formula, symmetry, system, functional, remark, result, experiment
TiTa2VSi8, C2, "neutral Si vacancy (next to 4 Si, 2 Ta, 1 Ti and 1 V), 36-atom cell", WC, -, density of electronic states g(E) within roughly 0.4 eV on either side of the Fermi level 0.448 states/eV per atom, -
orthorhombic bismuth telluride, #62, "two-dimensional structure, 2-layer", rVV10, -, conduction band minimum below the vacuum level 4.4 eV, Bi2Te3 (R-3m): electron affinity = 5.2 eV
monoclinic WMo2ReSe8, #6, "two-dimensional structure, 2-layer", HSE06+D3(BJ), -, density of electronic states g(E) within roughly 0.2 eV on either side of the Fermi level 0.156 states/eV per atom, -
hexagonal Ba4PdCuZn2 (11-20), #187, film thickness 8.9 Å, HSE06 hybrid DFT, -, work function φ 2.5 eV, -
tetragonal MnFeCo2, #119, "Ni dopant on a Co site (NiCo) (site 2 of 2), 6.25% Ni-doped", DFT (PBEsol), doubtful, density of electronic states g(E) within roughly 0.4 eV on either side of the Fermi level 1.186 states/eV per atom; degree of spin polarisation around EF -22.81 %; total spin moment ms of the cell 11.39 μB; highest spin moment of any atom 2.305 μB, -
Au7Al3, P63mc, "neutral Au vacancy (7-fold site), 40-atom cell", r2SCAN meta-GGA, -, density of electronic states g(E) within roughly 0.4 eV on either side of the Fermi level 0.274 states/eV per atom, -
orthorhombic strontium orthosilicate, #70, -, DFT (PBEsol), -, atomic volume 15 Å³ per atom, -
monoclinic CaRhGe2, #12, "Cu dopant on a Rh site (CuRh), substituted fraction x = 1/8", r2SCAN meta-GGA, -, density of electronic states g(E) within roughly 0.4 eV on either side of the Fermi level 0.439 states/eV per atom, -
orthorhombic ZrInSn (001), #63, film thickness 6.2 Å, v2-sregTM, -, work function φ 4.1 eV, -
CaMgGa2Al, I-4m2, "(100) surface, 8.5 Å film", DFT (PBEsol), -, work function φ 3.8 eV, -
Y2RhNi3Ga4, C222, -, HSE06 hybrid DFT, -, density of electronic states g(E) within roughly 0.4 eV on either side of the Fermi level 0.458 states/eV per atom, -
orthorhombic BeCd3O4, #31, "Cu dopant on a Cd site (CuCd) (site 2 of 2), substituted fraction x = 1/12", r2SCAN meta-GGA, -, calculated largest energy gap near the Fermi level 0.431 eV; calculated occupied-unoccupied gap 0.431 eV, -
hexagonal Y3CuAl5 (10-10), #189, film thickness 6.0 Å, r2SCAN meta-GGA, -, avg. NN distance rNN 2.743 angstrom; distance between the top and bottom atomic planes of the slab 4.826 angstrom; minimum distance between any two atoms 2.672 angstrom, -
monoclinic FrAgSnCl4F2, #5, -, PET-MAD-S 1.6+D3(BJ) (machine-learned potential), -, atomic volume 27 Å³ per atom, -
FeSi-type PtAl, -, "Co dopant on a Pt site (CoPt), substituted fraction x = 1/32", N12, doubtful, density of electronic states g(E) within roughly 0.4 eV on either side of the Fermi level 0.244 states/eV per atom, -
orthorhombic Sr2Rh4Sn3Sb, #21, "Ga dopant on a Sn site (GaSn) (5-fold site), substituted fraction x = 1/9", DFT-LDA, -, density of electronic states g(E) within roughly 0.4 eV on either side of the Fermi level 0.559 states/eV per atom, -
orthorhombic Sr2HfTe4 (010), #55, film thickness 19.7 Å, r2SCAN meta-GGA, -, calculated direct band gap 0.973 eV, -
monoclinic Sr2ZnNSb, #11, "Cd dopant on a Zn site (CdZn), substituted fraction x = 1/8", DFT-LDA, -, calculated largest energy gap near the Fermi level 0.449 eV; calculated occupied-unoccupied gap 0.449 eV, -
Hf4Mn2Fe3Co3, P-1, -, r2SCAN meta-GGA, doubtful, formation energy referenced to the R-3m phases of Hf2MnCo3 and Hf2MnFe3 -21.92 meV per atom, -
monoclinic gadolinium pyrosilicate, #12, "In dopant on a Si site (InSi), substituted fraction x = 1/6", DFT (PBEsol), -, lattice constant a 6.949 angstrom; lattice parameter b 9.128 angstrom; lattice parameter c 4.893 angstrom; mean distance between the dopant and its 4 nearest neighbours 2.008 angstrom; volume change per atom 3.501 %, -
cubic MnZnGa4O8, #216, -, HSE06 hybrid DFT, -, net magnetic moment μ 0.4 μB per atom, -
monoclinic Hg2Zn5Te7, #8, "Al dopant on a Zn site (AlZn) (site 3 of 5), 20% Al-doped", MS0, -, calculated largest energy gap near the Fermi level 0.468 eV; calculated occupied-unoccupied gap 0.000 eV, -
YScPd2, Fm-3m, "neutral Y-on-Sc antisite, 32-atom cell, from the pure elements", HSE06 hybrid DFT, doubtful: it includes the strain energy of another functional's geometry, defect formation energy 0.0 eV, -
monoclinic Mg4ZnCdO6, #6, -, SevenNet-l3i5+D3(BJ) (machine-learned potential), -, isotropic aggregate VS 4.046 km/s; Debye characteristic temperature from elastic data 619.3 K, -